orthorhombic CuNbNi [Immm, No. 71]; r²SCAN; ε2^inter(3 eV): 19; ε2^inter(5 eV): 8.7